Computed values

According to DD-PBE0 on HSE06 geometries, a substitutional Ir impurity at the Si site (Ir_Si) in quartz (SiO2) (P3221) (charge -3, spin 1, about C1 symmetry, nucleus: Ir with 4 O at 1.91 to 2.18 Å and 1 Si at 2.23 Å, part of the defect and with the most spin) (remark: transition-metal guests' couplings missed their lab check; the ground state is unsure; much of the isotropic part may be the PAW potential's error; the PAW potential made test molecules' isotropic parts too large; the orbital term is left out, and may be large; the isotropic part lacks core polarization) has an isotropic ¹⁹³Ir hyperfine coupling a of 61.5 MHz.
According to PBEsol on HSE06 geometries, a substitutional Ir impurity at the Ga site (Ir_Ga) in InGaZnO4 (P2/m) (Ga and Zn ordered in rows, charge +1, spin 1/2, about Cs symmetry, nucleus: Ir with 5 O at 1.89 to 2.06 Å, part of the defect and with the most spin) (remark: transition-metal guests' couplings missed their lab check; much of the isotropic part may be the PAW potential's error; the PAW potential made test molecules' isotropic parts too large; the orbital term is left out, and may be large; the isotropic part lacks core polarization) has an isotropic ¹⁹³Ir hyperfine coupling a of -46.2 MHz.